DFT results

According to derived from AMSET without the carriers' screening of phonons (r²SCAN's bands fitted to HSE06's, with spin-orbit coupling), and from the phonons' Boltzmann equation (r²SCAN), alpha-SnWO4 has a dimensionless figure of merit at 900 K, optimised over electron concentration, with the phonon thermal conductivity scaled from 300 K of 0.266.

According to an optimally tuned hybrid with spin-orbit coupling, Ge1 O5 Sc2 [C2/c] has a calculated E_gap of 7.31 eV.